First-principles data

Crystal	Theory	Remark	Result
orthorhombic SrCaSn(100)/hexagonal aluminum nitride (10-10) junction	r2SCAN+rVV10	-	work of separation 1.54 J/m²; shortest distance across 2.39 Å; interface dipole -1.20 eV
Cmcm HfTe5(010) on Cmcm ZrTe5(010)	r2SCAN+rVV10	-	work of separation 0.276 J/m²; shortest distance across 4.19 Å; contact potential 0.00768 eV
gallium(II) sulfide monolayer/tantalum diselenide interface	r2SCAN+rVV10 with HSE06 band edges	this method failed a lab check: a barrier's change between two contacts, against spectra	electron barrier 1.90 eV; hole barrier 1.38 eV
F-43m GaP(110) on R-3m KLaO2(10-14)	r2SCAN+rVV10	-	work of separation 0.635 J/m²; shortest distance across 1.85 Å; interface dipole 1.99 eV